r2SCAN+rVV10 run on Rb2BaTlAs2 in Pmc21, #26 finished: distance between the nearest thallium and arsenic atoms = 2.82 angstrom, distance between the nearest barium and arsenic atoms = 3.32 angstrom, distance between the nearest rubidium and arsenic atoms = 3.43 angstrom
r²SCAN run on Lu3Mg2MnS8 in R-3m, #166 finished: distance between the nearest magnesium and sulfur atoms = 2.42 angstrom, distance between the nearest manganese and sulfur atoms = 2.54 angstrom, distance between the nearest lutetium and sulfur atoms = 2.64 angstrom
r2SCAN+rVV10 run on La4SnPSe2 in P2/m, #10 finished: distance between the nearest lanthanum and phosphorus atoms = 3.04 angstrom, distance between the nearest lanthanum and selenium atoms = 3.08 angstrom, distance between the nearest lanthanum and tin atoms = 3.12 angstrom
r²SCAN run on Pt2RhGa in P4/mmm finished: distance between nearest platinum atoms = 2.71 angstrom, distance between the nearest rhodium and gallium atoms = 2.71 angstrom
r2SCAN+rVV10 run on CsRbCa2P2 in P4mm finished: distance between the nearest calcium and phosphorus atoms = 2.88 angstrom, distance between the nearest cesium and phosphorus atoms = 3.51 angstrom, distance between the nearest rubidium and phosphorus atoms = 3.53 angstrom
r2SCAN+rVV10 run on Li2Pd(OH)6·2H2O in P21/c, #14 finished: distance between the nearest oxygen and hydrogen atoms = 0.98 angstrom, distance between the nearest lithium and oxygen atoms = 1.92 angstrom, distance between the nearest palladium and oxygen atoms = 1.99 angstrom
r2SCAN+rVV10 run on C17H12Cl4N2O4 in P-1 finished: distance between the nearest hydrogen and oxygen atoms = 1.02 angstrom, distance between the nearest hydrogen and nitrogen atoms = 1.04 angstrom, distance between the nearest carbon and hydrogen atoms = 1.08 angstrom, distance between the nearest carbon and oxygen atoms = 1.22 angstrom, distance between nearest carbon atoms = 1.39 angstrom, distance between the nearest carbon and chlorine atoms = 1.73 angstrom
r2SCAN+rVV10 run on KSrTbBr6 in P-31c, #163 finished: distance between the nearest terbium and bromine atoms = 2.81 angstrom, distance between the nearest strontium and bromine atoms = 3.03 angstrom, distance between the nearest potassium and bromine atoms = 3.25 angstrom
r²SCAN run on YRhPdSn in F-43m, #216 finished: distance between the nearest rhodium and tin atoms = 2.89 angstrom, distance between the nearest yttrium and palladium atoms = 2.89 angstrom, distance between the nearest yttrium and rhodium atoms = 2.89 angstrom
r²SCAN run on Y2Zn2Te in R-3m, #166 finished: distance between nearest zinc atoms = 2.45 angstrom, distance between the nearest yttrium and zinc atoms = 3.07 angstrom, distance between the nearest yttrium and tellurium atoms = 3.14 angstrom
r²SCAN run on MnRhGe in P63/mmc, #194 finished: distance between the nearest rhodium and germanium atoms = 2.46 angstrom, distance between nearest manganese atoms = 2.75 angstrom
r²SCAN run on Pd6B in Fddd, #70 finished: distance between the nearest palladium and boron atoms = 2.05 angstrom